Computed values

cubic PtSnS in P2_13, No. 198, nitrogen on the sulfur site (N(S)), site fraction 1/8
functional: PBE
remark: doubtful: it includes the strain energy of another functional's geometry
energy of substitution: 3.28 eV

HfZr2N3 in P-3m1, Ta substituting for Zr, 1 in 8
functional: r²SCAN
energy of substitution: 2.01 eV

rock salt CsCl in Fm-3m, No. 225, barium on the cesium site (Ba(Cs)), site fraction 1/16
functional: PBEsol
energy of substitution: 0.66 eV

beta-Si3N4, oxygen on the nitrogen site (O(N)) (site 2 of 2), site fraction 1/16
functional: PBEsol
energy of substitution: 1.10 eV

cubic TiCo4Al in F-43m, No. 216, lead on the aluminum site (Pb(Al)), site fraction 1/4
functional: LDA
remark: doubtful: it includes the strain energy of another functional's geometry
energy of substitution: 2.06 eV

tetragonal HfZrSi2O8 in I-4m2, No. 119, boron on the silicon site (B(Si)) (site 2 of 2), site fraction 1/8
functional: PBE
energy of substitution: 3.71 eV

rhombohedral ordered AlP0.6As0.4 in R3m, No. 160, germanium on the arsenic site (Ge(As)) (site 1 of 2), site fraction 1/8
functional: PET-OMat-S+D3(BJ) (machine-learned potential)
energy of substitution: 1.76 eV

monoclinic HfZr2TiSi4 in Pm, No. 6, tungsten on the zirconium site (W(Zr)) (site 1 of 2), site fraction 1/8
functional: r²SCAN
energy of substitution: 2.18 eV

trigonal Pb2SnS3 in P-3m1, No. 164, bismuth on the lead site (Bi(Pb)), site fraction 1/8
functional: rSCAN
remark: doubtful: it includes the strain energy of another functional's geometry
energy of substitution: 1.26 eV

hexagonal Ni3Sn, lead on the tin site (Pb(Sn)), site fraction 1/6
functional: PBEsol
energy of substitution: 1.34 eV

AlF3 in Cmcm, Sn substituting for Al (site 1 of 2), 1 in 6
functional: PBE
energy of substitution: 6.29 eV

trigonal Pd3P2S8 in P-3m1, No. 164, tin on the phosphorus site (Sn(P)), site fraction 1/4
functional: LDA
remark: doubtful: it includes the strain energy of another functional's geometry
energy of substitution: 1.05 eV

rhombohedral ZrTa4C5 in R-3m, No. 166, sodium on the zirconium site (Na(Zr)), site fraction 1/4
functional: PBE
energy of substitution: 4.66 eV

rhombohedral BiIn3O6 in R3, No. 146, molybdenum on the indium site (Mo(In)) (site 1 of 3), site fraction 1/9
functional: PBE
remark: doubtful: it includes the strain energy of another functional's geometry
energy of substitution: 0.81 eV

trigonal SrMg2Sb2 in P-3m1, No. 164, aluminum on the magnesium site (Al(Mg)), site fraction 1/12
functional: r²SCAN
energy of substitution: 1.78 eV

hexagonal WSeTe in P-6m2, No. 187, scandium on the tungsten site (Sc(W)) (next to 6 Se), site fraction 1/8
functional: vdW-DF-C09
remark: doubtful: it includes the strain energy of another functional's geometry
energy of substitution: -1.62 eV